Within r²SCAN+rVV10, a self-trapped electron in SrCaTeSe in R3m (remark: no self-trapped carrier was found) is found to have a self-trapping energy EST of 0.00 eV.
Sc6RuZn5(0 1 0) surface in No. 65 (top layer Sc2Zn2, then Sc2RuZn) was studied in DFT (r2SCAN), where its surface relaxation Δz of the outer Sc atoms (relative to the slab center, outward positive) equals 0.01 Å and its surface relaxation Δz of the outer Zn atoms (relative to the slab center, outward positive) equals -0.10 Å.
In2SnBr6 in No. 146 was studied in r²SCAN+rVV10, where its single-layer thickness (outermost atoms, center to center) equals 4.77 Å, its strain ε of the layer when freed from the bulk equals 1.1 %, its interlayer spacing in the crystal equals 6.09 Å and its distance of closest approach between atoms of different layers equals 3.27 Å.
The hydrogen interstitial in BaWTeO5F2 in No. 14 was studied in r²SCAN with HSE06 band edges, where its (+/0) defect level above the top of the valence band equals 3.57 eV, its (+/0) defect level below the bottom of the conduction band equals 0.96 eV, its (0/−) defect level above the top of the valence band equals 3.82 eV and its (0/−) defect level below the bottom of the conduction band equals 0.71 eV.
The (110) surface of Cd2SnSiAs4 in I-4 (ending in As over CdSn, from the bulk band edges) was studied in hybrid DFT (HSE06), where its E_vac − E_VBM equals 5.24 eV.
Lead on the bismuth site in BiSb3Te6 in No. 166 was studied in r²SCAN+rVV10 with HSE06 band edges, where its (0/−) defect level above the top of the valence band equals 0.00 eV and its (0/−) defect level below the bottom of the conduction band equals 0.52 eV.
GePTe in No. 52 was studied in r²SCAN+rVV10, where its ionisation energy I of the free-standing layer equals 5.37 eV, its E_vac − E_CBM (monolayer) equals 3.81 eV, its single-layer thickness (outermost atoms, center to center) equals 4.06 Å, its interlayer spacing in the crystal equals 6.69 Å and its distance of closest approach between atoms of different layers equals 3.74 Å.
Within DFT (r2SCAN), the (100) surface of AuBe12 in I4/mmm (ending in AuBe4 over Be) is found to have a vacuum work function of 5.04 eV.
InAsSe in No. 62 was studied in r²SCAN+rVV10, where its nearest-neighbour As–As distance equals 2.57 Å, its In–As nearest-neighbor distance equals 2.60 Å and its In–Se nearest-neighbor distance equals 2.62 Å.
Cu2ZrTe2S(4 0 -1) surface in No. 12 (top layer Te, then a half layer of Cu and Te, from the bulk band edges) was studied in DFT (r2SCAN), where its electron affinity equals 4.16 eV.
The (011) surface of CuGaTeS in I212121 (ending in S over Ga and, on the other side, ending in Cu over Te) was studied in DFT (r2SCAN), where its mean surface energy γ equals 0.34 J m⁻² and its azimuthally averaged mean surface stress (tensile > 0) equals 0.2 N/m.
Chlorine on the oxygen site in alpha-La2W2O9 (2i site at (0.23, 0.82, 0.09)) was studied in hybrid DFT (HSE06) (remark: further charges may be stable), where its (+/0) defect level above the top of the valence band equals 3.77 eV and its (+/0) defect level below the bottom of the conduction band equals 0.72 eV.
The (Co_Ga + Ga_Co) defect complex in TmCoGa5 in No. 123 (charge: 0) was studied in DFT (r2SCAN), where its antisite pair formation energy (nearby sites) equals 2.36 eV.
ordered Hf0.25Zr0.75O2(1 0 2) surface in No. 2 (top layer 4 O, then 2 O, from the bulk band edges) was studied in DFT (r2SCAN), where its E_vac − E_VBM equals 6.22 eV.
Within DFT (r2SCAN), UTcC2(1 0 0) surface in No. 62 (top layer UTc, then C) is found to have a local moment on the uranium atoms nearest the surface of 1.80 μB.
Within DFT (r2SCAN), diffusion of the Cl_O-V_O complex in rhombohedral lanthanum aluminate (+1 charge state) (remark: The final single points moved r2SCAN's barrier by +0.20 eV, so it depends on the k-points, or on which electronic state a run finds) is found to have a migration energy barrier E_mig (for transport at least along [1 1 0]) of 3.42 eV and an energy of the highest-lying transition state in which the impurity atom moves of 3.40 eV.
Within r²SCAN+rVV10, struvite-type TlMgAsO4·6H2O is found to have a formation enthalpy of -1.30 eV per atom.
Within DFT (r2SCAN), LaMoAsO(1 0 2) surface in No. 129 (top layer MoO, then As) is found to have a surface energy per unit area of 1.12 J m⁻².
Within r²SCAN with HSE06 band edges, tin on the bismuth site in Bi6HfO8(PO4)2 in No. 5 (Wyckoff 4c, x = 0.01, y = 0, z = 0.35, in the chemical potential limit that most favors the defect) is found to have a defect formation energy ΔHD,q (q = +1, EF = EV) of 0.01 eV, a defect formation energy ΔHD,q (q = 0, EF = EV) of 1.94 eV and a defect formation energy ΔHD,q (q = -1, EF = EV) of 3.93 eV.
Tl3Br7F in Cm was studied in r²SCAN+rVV10, where its exfoliation energy equals 11.1 meV/Å^2, its per-atom exfoliation energy equals 55 meV/atom, its exfoliation energy relative to a lower-energy bulk stacking equals 11.5 meV/Å^2, its monolayer density of states at the Fermi level equals 0.26 per eV per atom and its vacuum level shift ΔE_vac across the layer equals 0.10 eV.
PrFeGe3(1 0 1) surface in No. 107 (top layer Pr, then Ge and, on the other side, top layer Ge, then Ge and Fe) was studied in DFT (r2SCAN), where its mean surface energy γ equals 1.14 J m⁻² and its azimuthally averaged mean surface stress (tensile > 0) equals 1.1 N/m.
Within r²SCAN with HSE06 band edges, tin on the antimony site in CaCuSb in No. 194 (Δμ at the growth limit of lowest defect ΔHf) is found to have a defect formation energy ΔHD,q (q = 0, EF = EV) of -0.10 eV and a defect formation energy ΔHD,q (q = -1, EF = EV) of -0.09 eV.
Within hybrid DFT (HSE06), As on Si's site in alpha-quartz SiO2 in P3221 is found to have a metastable (+/0) defect level above the top of the valence band of 4.45 eV, a metastable (+/0) defect level below the bottom of the conduction band of 3.34 eV, a metastable (0/−) defect level above the top of the valence band of 4.33 eV and a metastable (0/−) defect level below the bottom of the conduction band of 3.45 eV.
Within r²SCAN+rVV10, UHCl2 in No. 194 is found to have a magnetization M of 0.00 μB per atom.
Within r²SCAN with HSE06 band edges, silicon on the gallium site in ordered Ga0.5Al0.5N in No. 26 (Δμ at the growth limit of lowest defect ΔHf) is found to have a defect formation energy ΔHD,q (q = +1, EF = EV) of -2.51 eV and a defect formation energy ΔHD,q (q = 0, EF = EV) of 1.82 eV.
Within r²SCAN+rVV10, Sr3Te2Se(10-10) surface in No. 164 (top layer a half layer of SrSe, then SrTe) is found to have a surface energy per unit area of 0.92 J m⁻².
Hf2S3(0 0 1) surface in No. 9 (top layer Hf, then 3 S) was studied in DFT (r2SCAN), where its vacuum work function equals 2.72 eV.
A (2 1 1)-oriented surface of Si (silicon) in No. 206 (top layer Si, then Si, Si and 2 Si) was studied in DFT (r2SCAN), where its vacuum work function equals 4.79 eV. When Si (Fd-3m) is measured, the work function is 4.6 eV.
Within hybrid DFT (HSE06), BaLa2ZnO5(1 0 2) surface in No. 140 (top layer La, then O, from the bulk band edges) is found to have an electron affinity of 0.09 eV.
Within r²SCAN with HSE06 band edges, a beryllium-on-magnesium antisite defect in MgBe2S3 in No. 9 (Δμ at the growth limit of lowest defect ΔHf) is found to have a defect formation energy E^f for a mid-gap Fermi level of 0.01 eV.
Li2TcI6 in No. 148 was studied in r²SCAN+rVV10, where its Tc–I nearest-neighbor distance equals 2.75 Å and its Li–I nearest-neighbor distance equals 2.92 Å.
A self-trapped hole in ZnSe2O5 in Pbcn was studied in DFT (r2SCAN) (remark: no self-trapped carrier was found), where its self-trapping energy EST equals 0.00 eV.